Calculated properties

| formula | space group | case | method | remark | bulk modulus [GPa] | expt. |
|---|---|---|---|---|---|---|
| BaPtAl3 | I4mm | - | MACE-MPA-0 (machine-learned potential) | - | 66 | - |
| Ti2GaP | Cmcm, orthorhombic | - | GGA-PBEsol | - | 133 | - |
| HfTiGe4 | Amm2 | - | GGA-PBEsol | - | 120 | - |
| Cd4ZnS3Se2 | Imm2, orthorhombic | - | PET-OMat-S+D3(BJ) (machine-learned potential) | - | 57 | - |
| CaAuZn2Si | I4mm, tetragonal | - | HSE | - | 77 | - |
| Te | P3121 | - | GGA-PBEsol | - | 37 | bulk modulus = 23 GPa (298 K) |
| ZrGa7 | Fm-3m | - | HSE | - | 77 | - |
| Ba2SrSO6 | Fm-3m, cubic | - | PET-OMAD-S (machine-learned potential) | - | 120 | - |
| LiScSnPbO6 | R3 | - | GGA-PBEsol | - | 119 | - |
| SrCaLa2Pt8 | C2/m, monoclinic | - | GGA-PBEsol | - | 106 | - |
| Sc2InAlN4 | P2/m, monoclinic | - | GGA-PBEsol | - | 212 | - |
| SrRh3Sn2 | P6mm, hexagonal | - | GGA-PBEsol | - | 116 | - |
| Ti6IrPd | I4/mmm, tetragonal | - | PET-OMat-S (machine-learned potential) | - | 138 | - |
| CaCu2SiO4 | I-42m | - | HSE | doubtful: it relaxed to a cell whose proportions differ from the given one's by over 8% | 103 | - |
| Zn4SSe2Te | Pmm2 | - | PET-OMAD-S (machine-learned potential) | - | 61 | - |
| molybdenum diarsenide | C2/m, monoclinic | under 20 GPa pressure | GGA-PBEsol | - | 244 | - |
| Na2MgH4 | I4/mmm | - | WC | - | 32 | - |
| NbTa3 | P42/mmc, tetragonal | - | HSE | - | 203 | - |
| Hf2NbSi | P4/mmm, tetragonal | - | GGA-PBEsol | - | 143 | - |
| MgCdZn2 | I4/mmm, tetragonal | - | GGA-PBEsol | - | 62 | - |
| Ti6Ga2O | Fm-3m, cubic | - | PET-OMAD-S (machine-learned potential) | - | 131 | - |
| yttrium orthoscandate | R3c, rhombohedral | - | GGA-PBEsol | - | 156 | - |
| K2NaIBr2 | Immm, orthorhombic | - | GGA-PBEsol | - | 15 | - |
| MgTaIr2 | I4/mmm, tetragonal | - | PET-OMat-S (machine-learned potential) | - | 219 | - |
| PbAl2S4 | I422, tetragonal | - | GGA-PBEsol | - | 44 | - |
| Mg6SnO8 | Fm-3m, cubic | - | GGA-PBEsol | - | 131 | - |
| MgLuScIn | F-43m, cubic | - | SG4 | - | 62 | - |
| BaSr3Te2Br4 | Pm | - | rVV10 | - | 20 | - |
| Cs2InScS4 | P-3m1 | - | HSE | - | 48 | - |
| In2Ga3AlP6 | P3m1, trigonal | - | GGA-PBEsol | - | 77 | - |
| Al2STe2 | Imm2 | - | r²SCAN | - | 26 | - |
| NbHfAl | Imma, orthorhombic | - | PET-OMat-S (machine-learned potential) | doubtful: it relaxed to a cell whose proportions differ from the given one's by over 8% | 113 | - |